DFT results

We ran HSE06 ΔSCF on r2SCAN+rVV10 geometries on an O atom (bonded to C; 4.7 Å above the adsorbate-free surface's top heavy atom) of intact adsorbed Mo(CO)6 on (0001)-oriented wurtzite-phase ZnO, surface-hydroxylated to 5.6 bridging OH groups/nm² (adsorbate coverage of 0.92 per nm²) (remark: its lab check passed, but had no case like this; the slab has an unscreened polarization field; the slab's own field lowers the top's lines by roughly 0.2 eV against the substrate's; a bond of the surface opens) and found that its core-level O 1s binding energy (from the vacuum level of the adsorbate-free surface, calibrated to one measured line) is 535.77 eV and its core-level O 1s binding-energy shift (relative to the substrate's own line) is 2.66 eV.

When a surface O atom (bonded to H and Si, and to Ru of the adsorbate; level with the adsorbate-free surface's top heavy atom) beside the adsorbed product of the step O-Ru(C5H5)* + O3 → O-Ru(C5H5O3)* (earlier: RuCp2 binds at O-H and loses Cp as CpH) on (101) face of alpha-cristobalite SiO2 carrying 4.9 hydroxyls per square nanometre as single silanols (adsorbate coverage of 0.61 per nm²) is calculated with r2SCAN ΔSCF on r2SCAN+rVV10 geometries (remark: its lab check passed, but had no case like this; the product may have lower forms), the core-level O 1s binding energy (from the vacuum level of the adsorbate-free surface, calibrated to one measured line) is 539.11 eV, the core-level O 1s binding-energy shift (relative to the substrate's own line) is 1.14 eV, the initial-state part of the O 1s shift (relative to the substrate's own line) is 1.07 eV and the final-state (screening) part of the O 1s shift (relative to the substrate's own line) is 0.07 eV.

We ran PBEsol ΔSCF on r2SCAN+rVV10 geometries on a surface O atom (bonded to 2 Hf, and to Hf of the adsorbate; 0.2 Å below the adsorbate-free surface's top heavy atom) beside the adsorbed product of the step O-H* + (O)2Hf(NMe2)2* → (O)3Hf(NMe2)* + HNMe2 (earlier: Hf(NMe2)4 binds at O-H and loses NMe2 as HNMe2, then the grafted group loses NMe2 as HNMe2 to another O-H) on monoclinic HfO2(001) hydroxylated to 7.6 bridged OH groups/nm² (adsorbate coverage of 0.95 per nm²) (remark: its lab check passed, but had no case like this; the product may have lower forms) and found that its core-level O 1s binding energy (from the vacuum level of the adsorbate-free surface, calibrated to one measured line) is 535.57 eV and its core-level O 1s binding-energy shift (relative to the substrate's own line) is 0.17 eV.

We ran HSE06 ΔSCF on r2SCAN+rVV10 geometries on a surface O atom (bonded to H and 3 In; donating an H bond to F; 0.9 Å below the adsorbate-free surface's top heavy atom) beside reacted HF (split into F (on In) and H (on O)) on hydroxylated (111) surface of bixbyite-type In2O3 with a bridging OH coverage of 3.4 nm⁻² (adsorbate coverage of 0.56 per nm²) (remark: its lab check passed, but had no case like this; other products may be lower) and found that its core-level O 1s binding energy (from the vacuum level of the adsorbate-free surface, calibrated to one measured line) is 536.12 eV and its core-level O 1s binding-energy shift (relative to the substrate's own line) is 2.30 eV.